{"formula": "amorphous Ga-Zn mixed oxide with a molar Ga-to-Zn ratio of 5:1", "case": "O atom (neighbours Ga at 1.86 Å (which has 4 O), Ga at 1.95 Å (4 O), Ga at 2.02 Å (4 O); 2.91 Å from the defect) at an O vacancy (charge +1; the missing O was bonded to 2 Ga and 1 Zn; nearest metals Ga at 1.8 Å, Ga at 2.1 Å, Zn at 2.4 Å, Ga at 2.8 Å and Ga at 3.2 Å)", "xc": "r2SCAN meta-GGA", "remark": "not checked against measurements; a learned potential made the glass; this form is never the stable one in HSE06", "¹⁷O isotropic hyperfine coupling constant [MHz]": -144, "smallest-magnitude principal value of the ¹⁷O hyperfine tensor [MHz]": -136, "intermediate-magnitude principal value of the ¹⁷O hyperfine tensor [MHz]": -137, "¹⁷O hyperfine tensor eigenvalue of greatest magnitude [MHz]": -160}
{"formula": "low-density a-InGaZnO4 (ρ = 5.24 g/cm³)", "case": "O atom (neighbours Ga at 1.83 Å (which has 4 O), Zn at 1.97 Å (3 O), In at 2.13 Å (5 O); 3.14 Å from the defect) at an O vacancy (charge +1; the missing O was bonded to 1 In, 1 Ga and 1 Zn; nearest metals Ga at 1.5 Å, Zn at 2.0 Å, In at 2.4 Å, Zn at 3.0 Å and In at 3.6 Å)", "xc": "LAK on r²SCAN geometries", "remark": "not checked against measurements; a learned potential made the glass; this form is never the stable one in HSE06", "¹⁷O isotropic hyperfine coupling constant [MHz]": -62.4, "smallest-magnitude principal value of the ¹⁷O hyperfine tensor [MHz]": -50.0, "intermediate-magnitude principal value of the ¹⁷O hyperfine tensor [MHz]": -50.8, "¹⁷O hyperfine tensor eigenvalue of greatest magnitude [MHz]": -86.5}
{"formula": "amorphous In-Zn mixed oxide with a molar In-to-Zn ratio of 2:1", "case": "O atom (neighbours Zn at 2.09 Å (which has 4 O), In at 2.14 Å (3 O), In at 2.18 Å (6 O), In at 2.26 Å (6 O); 3.02 Å from the defect) at an O vacancy (charge +1; the missing O was bonded to 3 In; nearest metals In at 2.0 Å, In at 2.1 Å, In at 2.9 Å, In at 3.2 Å and In at 3.7 Å)", "xc": "HSE06 on r²SCAN geometries", "remark": "not checked against measurements; a learned potential made the glass; it may ionize in a larger cell; this form is never the stable one in HSE06", "¹⁷O isotropic hyperfine coupling constant [MHz]": -56.8, "smallest-magnitude principal value of the ¹⁷O hyperfine tensor [MHz]": -49.5, "intermediate-magnitude principal value of the ¹⁷O hyperfine tensor [MHz]": -49.7, "¹⁷O hyperfine tensor eigenvalue of greatest magnitude [MHz]": -71.1}
{"formula": "a-InGaZnO (In:Ga:Zn = 1:2:1)", "case": "O atom (neighbours Ga at 1.81 Å (which has 3 O), In at 2.07 Å (5 O), Zn at 2.07 Å (4 O); 4.4 Å from the defect) at an O vacancy holding one H (charge 0; as H on metal; the missing O was bonded to 1 In, 1 Ga and 1 Zn; nearest metals Ga at 1.8 Å, In at 2.1 Å, Zn at 2.5 Å, Ga at 2.9 Å and Zn at 3.1 Å)", "xc": "HSE06 on r²SCAN geometries", "remark": "not checked against measurements; a learned potential made the glass; it may ionize in a larger cell; this form is never the stable one in HSE06", "¹⁷O isotropic hyperfine coupling constant [MHz]": -31.9, "smallest-magnitude principal value of the ¹⁷O hyperfine tensor [MHz]": -21.3, "intermediate-magnitude principal value of the ¹⁷O hyperfine tensor [MHz]": -22.2, "¹⁷O hyperfine tensor eigenvalue of greatest magnitude [MHz]": -52.1}
{"formula": "amorphous In-Zn mixed oxide with a molar In-to-Zn ratio of 1:2", "case": "O atom (neighbours Zn at 1.91 Å (which has 4 O), Zn at 2.00 Å (4 O), In at 2.21 Å (6 O), In at 2.48 Å (7 O); 2.75 Å from the defect) with the most spin in its sphere at interstitial H (charge 0; as H on metal; nearest metals Zn at 1.7 Å, Zn at 1.8 Å, Zn at 2.9 Å, In at 3.1 Å and Zn at 3.2 Å)", "xc": "r2SCAN meta-GGA", "remark": "a learned potential made the glass; this form is never the stable one in HSE06", "¹⁷O isotropic hyperfine coupling constant [MHz]": -32.6, "smallest-magnitude principal value of the ¹⁷O hyperfine tensor [MHz]": -2.2, "intermediate-magnitude principal value of the ¹⁷O hyperfine tensor [MHz]": -2.7, "¹⁷O hyperfine tensor eigenvalue of greatest magnitude [MHz]": -92.9}
{"formula": "a-InGaZnO (In:Ga:Zn = 4:2:3)", "case": "O atom (neighbours Zn at 1.89 Å (which has 4 O), Zn at 2.00 Å (4 O), In at 2.11 Å (4 O), In at 2.35 Å (6 O); 3.77 Å from the defect) at an O vacancy holding one H (charge 0; as H on metal; the missing O was bonded to 2 In and 1 Zn; nearest metals In at 1.8 Å, Zn at 2.0 Å, In at 2.2 Å, In at 3.5 Å and Ga at 3.5 Å)", "xc": "HSE06 on r²SCAN geometries", "remark": "not checked against measurements; a learned potential made the glass; it may ionize in a larger cell; this form is never the stable one in HSE06", "¹⁷O isotropic hyperfine coupling constant [MHz]": -61.8, "smallest-magnitude principal value of the ¹⁷O hyperfine tensor [MHz]": -49.8, "intermediate-magnitude principal value of the ¹⁷O hyperfine tensor [MHz]": -50.1, "¹⁷O hyperfine tensor eigenvalue of greatest magnitude [MHz]": -85.6}
{"formula": "a-InGaZnO (In:Ga:Zn = 5:1:6)", "case": "O atom (neighbours Zn at 1.86 Å (which has 4 O), Zn at 1.89 Å (4 O), In at 2.05 Å (3 O); 3.53 Å from the defect) at an O vacancy (charge +1; the missing O was bonded to 2 In and 2 Zn; nearest metals In at 2.0 Å, Zn at 2.1 Å, In at 2.2 Å, Zn at 2.6 Å and Ga at 3.6 Å)", "xc": "r2SCAN meta-GGA", "remark": "not checked against measurements; a learned potential made the glass; this form is never the stable one in HSE06", "¹⁷O isotropic hyperfine coupling constant [MHz]": -20.9, "smallest-magnitude principal value of the ¹⁷O hyperfine tensor [MHz]": -11.0, "intermediate-magnitude principal value of the ¹⁷O hyperfine tensor [MHz]": -11.1, "¹⁷O hyperfine tensor eigenvalue of greatest magnitude [MHz]": -40.6}
{"formula": "a-InGaZnO (In:Ga:Zn = 4:1:1)", "case": "O atom (neighbours Zn at 1.96 Å (which has 4 O), Zn at 2.10 Å (5 O), In at 2.12 Å (4 O), In at 2.22 Å (6 O); 3.19 Å from the defect) at an O vacancy (charge +1; the missing O was bonded to 3 In and 1 Zn; nearest metals In at 2.0 Å, In at 2.3 Å, Zn at 2.4 Å, In at 2.4 Å and Zn at 3.2 Å)", "xc": "HSE06 on r²SCAN geometries", "remark": "not checked against measurements; a learned potential made the glass; it may ionize in a larger cell; this form is never the stable one in HSE06", "¹⁷O isotropic hyperfine coupling constant [MHz]": -42.8, "smallest-magnitude principal value of the ¹⁷O hyperfine tensor [MHz]": -34.5, "intermediate-magnitude principal value of the ¹⁷O hyperfine tensor [MHz]": -34.7, "¹⁷O hyperfine tensor eigenvalue of greatest magnitude [MHz]": -59.3}